Simulation summary

formula; symmetry; system; method; remark; emission width at 0 K (electron capture at charge +1) [eV]; emission width at 0 K (hole capture at charge 0) [eV]
cubic boron arsenide; -; interstitial H atom (H_i), spin magnetic moments of 0 and 1 μB in charge states +1 and 0, respectively; HSE06; such values missed their lab check; 0.25; 0.14
diamond cubic silicon; Fd-3m; Ge–Te defect pair (Ge_Si–Te_Si), spin magnetic moments of 1 and 0 μB in charge states +1 and 0, respectively; r2SCAN; "depends on the cell's size; such values missed their lab check"; 0.04; 0.04